First-principles data

B3AlP2As2 (Cm) was studied in DFT (PBEsol), where its calculated band gap equals 0.0 eV.

HgF2 (P4_2/mnm) was studied in PBEsol+D3 (remark: doubtful: it relaxed to a cell whose proportions differ from the given one's by over 8%), where its calculated band gap equals 0.6 eV.

Within GW (G0W0@PBE), InBN2 (P-4m2) (+1.5% uniaxial strain along [110], other dimensions held) is found to have a calculated band gap of 1.3 eV.

As measured, CdTe (F-43m) has a band gap of 1.5 eV (zinc blende). Within PBE+D3(BJ), cubic CdTe is found to have a calculated band gap of 0.7 eV.